Calculated properties

| Crystal | Space group | System | Method | Result |
|---|---|---|---|---|
| BeZn4S5 | R3m | - | DFT (PBEsol) | softest optical mode frequency at q = 0 (negative if unstable) 51.37 cm⁻¹; one-third of the trace of the high-frequency dielectric tensor 5.932; isotropic average of the lattice thermal conductivity tensor at 300 K 21.13 W m⁻¹ K⁻¹; κ_ph(300 K) perpendicular to the c axis 22.83 W m⁻¹ K⁻¹; average lattice thermal conductivity of the isotopically pure crystal at 300 K 22.71 W m⁻¹ K⁻¹; directionally averaged long-wavelength refractive index 2.436 |
| CuAl5 | P2/m | - | DFT (PBEsol) | softest optical mode frequency at q = 0 (negative if unstable) 69.15 cm⁻¹ |
| ordered Hg0.5Zn0.5Te | R3m | - | r2SCAN meta-GGA | softest optical mode frequency at q = 0 (negative if unstable) 27.43 cm⁻¹; isotropic average of the lattice thermal conductivity tensor at 300 K 1.857 W m⁻¹ K⁻¹; κ_ph(300 K) perpendicular to the c axis 2.039 W m⁻¹ K⁻¹; average lattice thermal conductivity of the isotopically pure crystal at 300 K 1.873 W m⁻¹ K⁻¹ |
| Mg2CoSn | P6_3/mmc | +1% uniaxial strain along [11-20] | HSE06 hybrid DFT | softest optical mode frequency at q = 0 (negative if unstable) 84.01 cm⁻¹ |
| SrLi2SiTe4 | I-42m | +2.4% biaxial strain in the (001) plane, other dimensions held | HSE06 hybrid DFT | softest optical mode frequency at q = 0 (negative if unstable) 51.42 cm⁻¹ |
| SrHfO3 | Imma | - | PET-OMat-S (machine-learned potential) | softest optical mode frequency at q = 0 (negative if unstable) 58.94 cm⁻¹ |
| LaNbGe | P4/nmm | - | PET-OMat-S (machine-learned potential) | softest optical mode frequency at q = 0 (negative if unstable) 76.31 cm⁻¹ |
| NbWAl | I4mm | - | DFT (PBEsol) | softest optical mode frequency at q = 0 (negative if unstable) 196.7 cm⁻¹; ab-plane electron-phonon resistivity at 300 K 37.51 μΩ-cm; phonon contribution to the c-axis resistivity at 300 K 28.86 μΩ-cm; λ 0.386; mean free path of electrons at 300 K 5.260 nm |